First-principles data

| Formula | System | Theory | Remark | Result |
|---|---|---|---|---|
| amorphous InGaZnO4 | reaction In-O + H2O → In-OH + H-O of one molecule with one In-O bond, at one 2.27 Å bond picked as typical, with the attacked In bonded to 6 O, and the leaving O to 2 Ga, 1 Zn and 1 In at angles of 95°, 96° and 96° to the bond | r²SCAN+rVV10 | a learned potential made the glass; the attacked bond doesn't fully break | computed HOMO–LUMO gap of the product cell at Γ 1.47 eV |
| polar orthorhombic (Pca21) Hf0.5Zr0.5O2 with V on 12.5% of the cation sites and N on 6.25% of the anion sites | stress-free, one quasi-random Hf14Zr14V4O60N4 cell, single domain, axis 1 the long one and 3 along the polarization as counted from fluorite | DFT (LDA) | not checked against measurements | effective d33,f of a film clamped by its substrate, along c -5.94 pm/V |
| hydrogen-covered Si(001) (2×1 reconstruction, lateral strain −1.5%) | neutral Sn atom on Si's site, 2.29 nm² supercell | RPBE//r²SCAN+rVV10 | r2SCAN+rVV10 missed its lab check | segregation energy from the ninth atomic layer to the top atomic layer (negative if favourable) -0.25 eV; segregation energy from the ninth atomic layer to the second atomic layer (negative if favourable) -0.19 eV; segregation energy from the ninth atomic layer to the third atomic layer (between the dimer rows) (negative if favourable) -0.28 eV; segregation energy from the ninth atomic layer to the third atomic layer (under a dimer row) (negative if favourable) 0.04 eV; segregation energy from the ninth atomic layer to the fourth atomic layer (between the dimer rows) (negative if favourable) -0.23 eV; segregation energy from the ninth atomic layer to the fourth atomic layer (under a dimer row) (negative if favourable) 0.13 eV |
| (101) surface of α-cristobalite SiO$_2$ with 4.9 Q³ silanols/nm² | band of the bend of OH bonded to Si (mixed with the Si-O stretch of OH bonded to Si; the lower in wavenumber of 2 such; 3 modes per cell) at the reacting site before the step O-H* + Si(nPr)Cl3 → O-SiCl3* + C3H8, cell area 1.6 nm² | r²SCAN+rVV10 | such values missed their lab check in r2SCAN+rVV10 | harmonic vibrational frequency of the band's lowest mode 901 cm^-1; harmonic frequency ω of the band's highest-frequency mode 915 cm^-1; harmonic frequency ω seen with the IR field perpendicular to the surface plane 915 cm^-1; harmonic IR band position for light polarized parallel to the surface 909 cm^-1 |
| free-standing HfO$_2$ slab (parent phase: polar orthorhombic Pca21, orientation: (001), cation layers: 6) | P ∥ c, OH⁻(ads) on the P+ face and H⁺(ads) on the P− face, 1 of each per 26 Å² cell | HSE06 on r²SCAN+rVV10 geometries | not checked against measurements; sensitive to the arrangement of H; the k-mesh can miss a band edge | surface ionization energy at the positive end of the polarization 7.30 eV; ionization energy of the negative polar surface 7.13 eV; χ (P⁺ surface) 2.28 eV; EA (negative polar face) 2.11 eV; computed E$_g$ (counting any surface states) 5.02 eV |
| H-terminated Si(111) (one H per top Si atom) with 2.6 H per nm² replaced by F | 1.15 nm² surface cell | r²SCAN+rVV10 | this method missed its lab check on level shifts | highest occupied state of the slab's upper half relative to the vacuum level -5.51 eV; LUMO energy of the top half of the slab with respect to the vacuum level -4.25 eV |
| fcc Ir(111) surface with one O adatom per surface cell | slab cell with in-plane area A = 102 Å^2 | DFT-r2SCAN | not checked against measurements | k∥-conserving fraction of electron reflection 0.70; share of reflected electrons that change band 0.46 |
| amorphous indium gallium zinc oxide with an atomic ratio of In:Ga:Zn = 2:3:1 | O vacancy (charge +1; the missing O was bonded to 2 In and 2 Ga; nearest metals Ga at 1.8 Å, Ga at 2.1 Å, In at 2.2 Å, In at 2.5 Å and Zn at 3.3 Å) | HSE06 on r²SCAN geometries | not checked against measurements; a learned potential made the glass; this form is never the stable one in HSE06 | overall ESR hyperfine broadening from In, Ga and H nuclei (standard deviation σ) 96.4 mT; standard deviation σ of the entire In, Ga and H hyperfine pattern in ESR after removing the nucleus with the largest contribution 30.8 mT; unpaired-spin participation ratio relative to the cell size (about 170 atoms) 0.038 |